Ag₃O [#162] (geometry optimized at the r²SCAN level) was studied in GGA-PBEsol (remark: it has a gap, or nearly one, in some functional, so may be no metal), where its Sharvin conductance per unit area through the (0001) plane equals 0.202 ×10¹⁵ S/m², its Sharvin conductance per unit area through the (10-10) plane equals 0.166 ×10¹⁵ S/m², its Sharvin conductance per unit area through the (11-20) plane equals 0.167 ×10¹⁵ S/m² and its Sharvin conductance per unit area through the (10-11) plane equals 0.186 ×10¹⁵ S/m².
Within harmonic transition-state theory on RPBE//rev-vdW-DF2, O₂(ads) → 2 O(ads) on Ir(111) covered with 2.9 CH₂CHCH₂ nm⁻² (in-plane cell area 1.03 nm²) is found to have a log₁₀ of the forward rate constant k_f (s⁻¹) at 200 °C of 12.0, a log₁₀ of the forward rate constant k_f (s⁻¹) at 300 °C of 12.2, a log₁₀ of the forward rate constant k_f (s⁻¹) at 400 °C of 12.3 and a log10 of the reverse rate coefficient in s⁻¹ per surface site at 300 °C, for unit coverages of the reacting species of -6.3.
Within PBE0-D3(BJ)//ωB97X-D3(BJ), the gas-phase dissociative electron attachment e⁻ + SiH2(nPr) → SiH2⁻ + nPr (remark: not checked against measurements) is found to have a reaction threshold energy from thermochemistry at 0 K of 1.51 eV.
Within rev-vdW-DF2//r²SCAN+rVV10, SiH2Cl2 adsorbed on bare Ge(100), with buckled dimers (p(2×2)) (1.28 nm² cell) (remark: this method missed its lab check on desorption) is found to have an adsorption energy of the intact molecule, negative when bound of -0.41 eV.
Within r²SCAN+rVV10, a Ti substitutional on Mo (TiMo) in hexagonal MoTe₂ (remark: the spin is unsure) is found to have a number of unpaired electrons (q = -1) of 1, a number of unpaired electrons (q = -2) of 0.0 and a Ti local moment for q = -1 (PAW sphere) of 0.12 μ_B.
the gas-phase reaction Ru(guan)2 → Ru(guan) + guan (guan: N,N'-diisopropyl-2-dimethylamidoguanidinato) was studied in PBE0-D3(BJ) (remark: not checked against measurements; a ground state's spin is unsure), where its bond strength as the dissociation enthalpy at T = 298 K equals 440.1 kJ mol⁻¹ and its entropy change of the reaction at 298 K and 1 bar equals 244 J/(mol K).
the gas-phase dissociative ionization e⁻ + N2H4 → NH2⁺ + NH2 + 2 e⁻ (parent molecule: hydrazine) was studied in ωB97M-V//ωB97X-D3(BJ), where its reaction threshold energy from thermochemistry at 0 K equals 13.89 eV.
Within r²SCAN + defect scattering theory, the Cl interstitial (Clᵢ) in NiAl [#221] (remark: not checked against measurements) is found to have a Δρ_0/c in the dilute limit of 14.5 μΩ cm per at.%.
Within HSE06 hybrid DFT, polar orthorhombic (Pca21) ZrO2 with Lu on 6.25% of the cation sites and Ta on 6.25% of the cation sites (stress-free, one quasi-random Zr28Lu2Ta2O64 cell) (remark: not checked against measurements) is found to have an ε_∞ (mean) of 4.67.
Zn-Si co-doped wurtzite AlN with 8.33% Zn and 8.33% Si on the cation sites ((0001) film, biaxial strain ε = -1%, one Al₄₀Zn₄Si₄N₄₈ quasirandom cell, no domain walls) was studied in DFT-LDA (remark: the same calculation in r2SCAN+rVV10 missed its lab check), where its clamped-film piezoelectric coefficient d33,f along the film normal equals 3.41 pm/V.
EtOH adsorbed on hydroxylated bixbyite Y2O3(111), with 3.1 bridging OH per nm² (coverage 0.52 per nm², reacted: split into C2H5O (on Y) and H (on O), 1 O-H bond opened) was studied in r²SCAN+rVV10 (remark: not checked against measurements; other products may be lower), where its reactive adsorption energy relative to the gas-phase molecule (negative = exothermic) equals -1.51 eV.
gaseous CuCl(vtms) (name: chloro(vinyltrimethylsilane)copper) was studied in B2GP-PLYP-D3(BJ)//ωB97X-D3(BJ) (remark: not checked against measurements; the double hybrid and the other functionals disagree; an electronic state is unsure), where its IP_vert equals 10.10 eV.
gaseous CoCp(CO)(NH3) (name: ammine(carbonyl)(cyclopentadienyl)cobalt) was studied in ωB97X-D3(BJ) (remark: a ground state's spin is unsure), where its ZPE equals 3.510 eV.
Within r²SCAN+rVV10, layered hexagonal phase of Ga₀.₇₅Sc₀.₂₅N with a lanthanum cation fraction of 4.17%, constrained to stay flat (0 GPa, Ga₃₄Sc₁₂La₂N₄₈ quasirandom supercell, single configuration) is found to have an average AIM (Bader) charge of Ga of 1.66 e, an average AIM (Bader) charge of Sc of 1.90 e, an average AIM (Bader) charge of La of 1.82 e and an average AIM (Bader) charge of N of -1.73 e.
Within r²SCAN+rVV10//rev-vdW-DF2, the reaction Mo((CH3)3CN)2* + O* → Mo(CH3C(CH2)(CH3)N)((CH3)3CN)* + OH* on Mo(321) (remark: the same calculation in rev-vdW-DF2 missed its lab check) is found to have an activation barrier from reactants adsorbed at infinite separation of 1.19 eV.
a 4-atom Pt cluster on monolayer MoS2 (unreacted with the surface) was studied in r²SCAN+rVV10 (remark: this method missed its lab check), where its energy of the heaped or upright form less the flat-lying form equals -1.42 eV.
the gas-phase reaction [Pb(OH)2]2 → 2 Pb(OH)2 was studied in ωB97M-V//PBE0-D3(BJ) (remark: not checked against measurements), where its ΔH_diss(298 K) equals 168.7 kJ mol⁻¹, its Gibbs energy change on reaction at 298 K and 1 bar equals 115 kJ mol⁻¹, its Gibbs energy change on reaction at 500 K and 1 bar equals 77 kJ mol⁻¹ and its Gibbs energy change on reaction at 700 K and 1 bar equals 40 kJ mol⁻¹.
Within r²SCAN ΔSCF, an O atom (neighbours Zn at 1.95 Å (which has 4 O), Zn at 2.02 Å (4 O), In at 2.14 Å (5 O), In at 2.35 Å (5 O)) in amorphous In-Ga-Zn-O (In:Ga:Zn = 2:1:3) (quenched structure 2, no defects) (remark: not checked against measurements; a learned potential made the glass) is found to have an O 1s core-level shift (CLS) from the mean O binding energy in the pristine film of 0.34 eV.
the isolated neutral Si–Pd diatomic system (lowest state found, E(AB) − E(A) − E(B)) was studied in scalar-relativistic MP2 (remark: not checked against measurements), where its V(r = 0.5 Å) equals 1202.7 eV, its V(r = 0.6 Å) equals 686.2 eV, its V(r = 0.7 Å) equals 417.3 eV, its V(r = 0.9 Å) equals 162.2 eV, its V(r = 1 Å) equals 98.02 eV and its V(r = 1.1 Å) equals 58.92 eV.
Within harmonic transition-state theory on optB88-vdW//rev-vdW-DF2, the reaction Ti(CH3NCH2)(N(CH3)2)2(Cp)* → Ti(N(CH3)2)2(Cp)* + CH3NCH2* on Si-terminated C54-TiSi2(111) (remark: the same calculation in rev-vdW-DF2 missed its lab check on barriers) is found to have a log₁₀ of the forward rate constant k_f (s⁻¹) at 200 °C of -3.4, a log₁₀ of the forward rate constant k_f (s⁻¹) at 300 °C of -0.6, a log₁₀ of the forward rate constant k_f (s⁻¹) at 400 °C of 1.5 and a log10 of the reverse rate coefficient in s⁻¹ per surface site at 300 °C, for unit coverages of the reacting species of -7.0.
Within harmonic transition-state theory on r²SCAN+rVV10//rev-vdW-DF2, the reaction NH₂* + O* → NH* + OH* on Ru/Si-terminated CsCl-type RuSi(110) (remark: the same calculation in rev-vdW-DF2 missed its lab check on barriers; a lower minimum lies just before the saddle) is found to have a log10 k_fwd (s⁻¹ per site, unit coverages) at 200 °C of 7.2, a log10 k_fwd (s⁻¹ per site, unit coverages) at 300 °C of 8.2 and a log10 k_fwd (s⁻¹ per site, unit coverages) at 400 °C of 8.9.
Within HSE06-D3(BJ)//r²SCAN+rVV10, the reaction As2(g) → As2* (adsorption of a growth species) on adsorbate-free Si(001)-(2×1) (A = 2.36 nm² per surface cell) (remark: not checked against measurements) is found to have an adsorption energy E(surface + adsorbate) − E(surface) − E(free adsorbate) of -4.30 eV.
Interstitial O (Oᵢ) in rutile SnO₂ [#136] (charge +1, spin 1/2, about C1 symmetry, nucleus: Sn with 6 O at 1.96 to 2.11 Å, 2.11 Å from the atom with the most spin) was studied in r²SCAN on HSE06 geometries, where its Voronoi spin population of the atom equals 0.000 electrons.
Within HISS + transition-state theory with r²SCAN prefactors, H interstitial in amorphous In-Ga-Zn-O (In:Ga:Zn = 1:3:6) (realization no. 2 of the 154-atom cell) (remark: a learned potential made the glass; the activation energy is too high, to judge by measurements) is found to have a lg(D / cm² s⁻¹) at 100 °C for q = +1 of -18.2, a lg(D / cm² s⁻¹) at 200 °C for q = +1 of -14.5, a lg(D / cm² s⁻¹) at 300 °C for q = +1 of -12.1 and a lg(D / cm² s⁻¹) at 400 °C for q = +1 of -10.4.